Calculated properties

crystal  space group  system  theory  result
orthorhombic Ge3TeS2  #62  -  r2SCAN meta-GGA  high-frequency dielectric constant ε_∞ 10.52; lowest optical phonon frequency ω_opt(Γ) 16 cm^-1; highest Γ-point phonon frequency including LO–TO splitting 318 cm^-1
rhombohedral Sc4LiSe5  #166  -  r2SCAN+rVV10  mass density 4.79 g cm⁻³; energy relative to competing phases 22 meV/atom; E_coh 5.04 eV/atom; D(E_F) 0.43 per eV per atom
orthorhombic Pb4Sr4TeBr14  #44  -  HSE06+D3  mean atomic volume 29.8 Å³ per atom
rhombohedral IrBaLiH6  #160  -  r2SCAN meta-GGA  maximum thickness-extensional electromechanical coupling k_t² 17.1 %; maximum longitudinal piezoelectric stress coefficient 1.12 C/m2
rhombohedral Bi2PoSe2  #166  -  r2SCAN+rVV10  mean atomic volume 31.7 Å³ per atom
rhombohedral ZnBe2P2  #160  -  DFT (PBEsol)  formation energy -0.14 eV/atom
trigonal Be2BC  #164  -  r2SCAN meta-GGA  formation energy 0.05 eV/atom
tetragonal Bi2Ni2ZrMg  #115  -  HSE06 hybrid DFT  calculated band-gap energy 0.00 eV
LiPdIn2  Fm-3m  -  r2SCAN meta-GGA  r2SCAN electron-phonon resistivity at 300 K in the lowest-resistivity direction 9.59 uOhm cm
orthorhombic Li2GeTe2  #31  -  r2SCAN, of the electrons alone, at long wavelengths  refractive index anisotropy (Δn) 1.329; refraction index 3.950
CrVO4  Cmmm  -  r2SCAN+U  mass density 4.78 g cm⁻³; energy relative to competing phases 83 meV/atom; D(E_F) 0.27 per eV per atom
Li4ScTaO6  Immm  -  r2SCAN meta-GGA  mean atomic volume 10.1 Å³ per atom
orthorhombic NiGeS  #29  -  r2SCAN meta-GGA  high-frequency dielectric constant ε_∞ 25.42; wavenumber of the softest optical phonon 126 cm^-1; highest Γ-point phonon frequency including LO–TO splitting 381 cm^-1; largest principal refractive index 5.09; mean Born dynamical charge on Ni -2.56 e
Sr4As2O  I4/mmm  no spin  r2SCAN+rVV10  mass density 4.52 g cm⁻³; E_coh 4.27 eV/atom
hexagonal ScCsCl3  #194  -  PBEsol, harmonic  lowest Γ-point optical phonon frequency (PBEsol, negative if imaginary) 41 cm^-1; highest Γ-point phonon frequency without LO-TO splitting (PBEsol) 307 cm^-1; PBEsol-calculated frequency of the lowest-lying cell-doubling phonon (negative for an unstable mode) 29 cm^-1; GGA-PBEsol frequency of the leading phonon instability (negative, 0 if absent) 0 cm^-1; maximum lattice vibrational frequency at the PBEsol level 319 cm^-1; PBEsol mean phonon frequency ⟨ω⟩ 143 cm^-1
cubic GaPd2Sc  #225  -  r2SCAN+rVV10  magnetization M 0.00 Bohr magnetons per atom